Calculated properties

Within TM, orthorhombic FeTi2Si2 (Immm, #71) is found to have a N(E) within ~0.2 eV of EF of 0.721 states/eV per atom. Within LDA, rock-salt titanium monocarbide (+1% [110] uniaxial strain) is found to have a N(E) within ~0.2 eV of EF of 0.155 states/eV per atom and a ⟨vF⟩ of 5.398 10⁵ m/s. Within GGA-PBEsol, trigonal HfTaNb (P3m1, #156) is found to have a N(E) within ~0.2 eV of EF of 1.279 states/eV per atom, a ⟨vF⟩ of 3.095 10⁵ m/s, a shear modulus (VRH average) of 48.68 GPa, an aggregate Young's modulus Y (VRH) of 132.6 GPa, an elastic stiffness c11 of 224.2 GPa and an elastic stiffness c12 of 151.7 GPa. rhombohedral Ta5Cr2 (R-3m, #166) was studied in rSCAN, where its N(E) within ~0.2 eV of EF equals 1.016 states/eV per atom. Within r2SCAN+SOC, nickeline (NiAs) (P63/mmc) (+0.75% biaxial strain in the (0001) plane) is found to have a N(E) within ~0.2 eV of EF of 0.517 states/eV per atom and a ⟨vF⟩ of 5.817 10⁵ m/s. tetragonal VNi5Cu2 (I4/mmm, #139) was studied in LDA, where its N(E) within ~0.2 eV of EF equals 0.717 states/eV per atom. orthorhombic Ti3Co5 (Cmmm, #65) (+1% [001] uniaxial strain) was studied in r²SCAN, where its N(E) within ~0.2 eV of EF equals 0.558 states/eV per atom, its spin polarization ratio near the Fermi energy equals 4.52 % and its highest spin magnetic moment among all atomic sites equals 1.267 Bohr magnetons. Within LDA, rhombohedral NbSn2S3Se3 (R3, #146) (remark: doubtful: the average over energy may be far from the value at the Fermi level itself, and can even change the other way) is found to have a N(E) within ~0.2 eV of EF of 0.238 states/eV per atom. orthorhombic palladium monogermanide (Cmcm, #63) (lattice parameters set to PdSb values) was studied in vdW-DF3-opt2, where its N(E) within ~0.2 eV of EF equals 0.699 states/eV per atom and its ⟨vF⟩ equals 5.705 10⁵ m/s. Within r²SCAN, hexagonal Zr3N (P6_322, #182) (lattice parameters set to Zr3O values) (remark: doubtful: the average over energy may be far from the value at the Fermi level itself, and can even change the other way) is found to have a N(E) within ~0.2 eV of EF of 0.575 states/eV per atom. Within GGA-PBEsol, trigonal VMo5N3 (P3m1, #156) is found to have a N(E) within ~0.2 eV of EF of 0.611 states/eV per atom, a shear modulus (VRH average) of 97.79 GPa, an aggregate Young's modulus Y (VRH) of 265.9 GPa, an elastic stiffness c11 of 431.6 GPa, an elastic stiffness c12 of 256.8 GPa and an elastic stiffness c13 of 244.8 GPa. Within HSEsol, tetragonal Zn4NiCuGa2 (P4/mmm, #123) (remark: doubtful) is found to have a N(E) within ~0.2 eV of EF of 0.216 states/eV per atom. Within MS-B86bl, InB4P5 (R3m) is found to have a N(E) within ~0.2 eV of EF of 0.168 states/eV per atom. orthorhombic ordered Sn0.5Ge0.5InP2 (Fmm2, #42) (under biaxial strain of +1.5% in the (001) plane) was studied in HSE, where its N(E) within ~0.2 eV of EF equals 0.061 states/eV per atom. Within BEEF-vdW, tetragonal HgSc2Zr (P4/mmm, #123) is found to have a N(E) within ~0.2 eV of EF of 1.068 states/eV per atom and a ⟨vF⟩ of 2.426 10⁵ m/s. trigonal LiAu2F6 (P321, #150) was studied in PBEsol+D3(BJ), where its N(E) within ~0.2 eV of EF equals 0.372 states/eV per atom. Within rMS-RPBEl, hexagonal ZnAgSb (P6_3mc, #186) (remark: doubtful) is found to have a N(E) within ~0.2 eV of EF of 0.367 states/eV per atom. A15 Nb3Au was studied in r2SCAN-L, where its N(E) within ~0.2 eV of EF equals 1.499 states/eV per atom. trigonal Ni2Cu3In5 (P3m1, #156) was studied in GGA-PBEsol, where its N(E) within ~0.2 eV of EF equals 0.521 states/eV per atom. Within HSE, tetragonal ScAuAg (I4mm, #107) is found to have a N(E) within ~0.2 eV of EF of 0.290 states/eV per atom, a ⟨vF⟩ of 6.720 10⁵ m/s, a shear modulus (VRH average) of 49.30 GPa, an aggregate Young's modulus Y (VRH) of 128.6 GPa, an elastic stiffness c11 of 140.1 GPa and an elastic stiffness c12 of 103.6 GPa. tetragonal La6FeCoSn2 (I4mm, #107) was studied in optB86b-vdW, where its N(E) within ~0.2 eV of EF equals 0.691 states/eV per atom. Within SCAN, YPt2Sn2 (I4/mmm) is found to have a N(E) within ~0.2 eV of EF of 0.475 states/eV per atom. Within MVS, Pb2RuBiO6 (Fm-3m) is found to have a N(E) within ~0.2 eV of EF of 0.065 states/eV per atom, a spin polarization ratio near the Fermi energy of -84.55 % and a highest spin magnetic moment among all atomic sites of 2.187 Bohr magnetons. Within r²SCAN, tetragonal PtPd3Ni4 (I4/mmm, #139) (under biaxial strain of -3% in the (001) plane) is found to have a N(E) within ~0.2 eV of EF of 1.168 states/eV per atom, a spin polarization ratio near the Fermi energy of -75.76 % and a highest spin magnetic moment among all atomic sites of 0.867 Bohr magnetons.